Calculated properties

compound, space group, theory, r2SCAN Grüneisen parameter γ at 300 K
Hf₃Te₂, I4/mmm, "r2SCAN+rVV10, quasi-harmonic to first order", 0.78